a 5-atom Zn cluster on bare RuAl(110), lowest form found, unreacted with the surface by DFT-PBEsol (remark: the same calculation in r2SCAN+rVV10 missed its lab check; a larger cell may hold a lower, longer shape) -> energy cost of splitting off one atom as an isolated adatom 0.31 eV
Zn_5 on clean GaAs(110), most stable cluster geometry obtained, surface reaction not included by rev-vdW-DF2 (remark: the same calculation in r2SCAN+rVV10 missed its lab check; may include a change of the surface itself; a cluster changed between flat and heaped in this method; the flat form isn't level) -> energy cost of splitting off one atom as an isolated adatom 0.03 eV
6-atom Fe cluster on bare β-Si3N4(0001), most stable cluster geometry obtained, surface reaction not included by rev-vdW-DF2 (remark: the same calculation in r2SCAN+rVV10 missed its lab check; an atom lies within the surface; its magnetic state differs between methods; the surface is metastable, as it has a lower form; the flat form isn't level) -> energy cost of splitting off one atom as an isolated adatom -0.30 eV
Mg_4 on bare wz-ZnO(10-10), most stable cluster geometry obtained, surface reaction not included by DFT-PBEsol (remark: the same calculation in r2SCAN+rVV10 missed its lab check; a larger cell may hold a lower, longer shape; rests on an intact structure that is metastable against reacting with the surface; the flat form isn't level) -> energy cost of splitting off one atom as an isolated adatom -0.49 eV
3-atom Re cluster on α-cristobalite SiO2(101) with 4.9 F per 100 Å², most stable cluster geometry obtained, surface reaction not included by r²SCAN+rVV10 (remark: this method missed its lab check; may include a change of the surface itself; rests on an intact structure that is metastable against reacting with the surface) -> energy cost of splitting off one atom as an isolated adatom 3.65 eV
4-atom Mg cluster on the Cu(100) surface, most stable cluster geometry obtained, surface reaction not included by r²SCAN+rVV10 (remark: this method missed its lab check; the program warned about an electronic state) -> energy cost of splitting off one atom as an isolated adatom 0.14 eV
cluster of 3 Ag atoms on Mo(110) precovered with 0.5 ML of O at threefold sites in a (2×1) pattern, most stable cluster geometry obtained, surface reaction not included by DFT-PBEsol (remark: the same calculation in r2SCAN+rVV10 missed its lab check; rests on an intact structure that is metastable against reacting with the surface) -> energy cost of splitting off one atom as an isolated adatom 0.33 eV
a 5-atom Fe cluster on monolayer MoTe2, lowest form found, unreacted with the surface by DFT-PBEsol (remark: the same calculation in r2SCAN+rVV10 missed its lab check; an atom lies within the surface; includes the cost of raising sunken adatoms to the surface; rests on an intact structure that is metastable against reacting with the surface) -> energy cost of splitting off one atom as an isolated adatom -0.26 eV
4-atom Mg cluster on the Ru(0001) surface, most stable cluster geometry obtained, surface reaction not included by DFT-PBEsol (remark: the same calculation in r2SCAN+rVV10 missed its lab check; the program warned about an electronic state) -> energy cost of splitting off one atom as an isolated adatom -0.19 eV
Sb_4 on clean ZrN(100), most stable cluster geometry obtained, surface reaction not included by DFT-PBEsol (remark: the same calculation in r2SCAN+rVV10 missed its lab check; the program warned about an electronic state) -> energy cost of splitting off one atom as an isolated adatom 0.28 eV
Ni_4 on OH-covered monoclinic HfO2(-111) (terminal OH: 2.3 nm⁻², bridging OH: 2.3 nm⁻²), most stable cluster geometry obtained, surface reaction not included by rev-vdW-DF2 (remark: the same calculation in r2SCAN+rVV10 missed its lab check; rests on an intact structure that is metastable against reacting with the surface) -> energy cost of splitting off one atom as an isolated adatom 0.89 eV